rock-salt magnesium oxide, magnesium-site technetium, charge +3, spin 1, about D4h symmetry, nucleus: Tc with 6 O at 1.93 to 2.01 Å, part of the defect and with the most spin / HSE06 hybrid DFT (remark: transition-metal guests' couplings missed their lab check; the orbital term is left out, and may be large) / isotropic ⁹⁹Tc hyperfine coupling a: -335 MHz / ⁹⁹Tc dipolar hyperfine constant b (A∥ = a + 2b): 68.2 MHz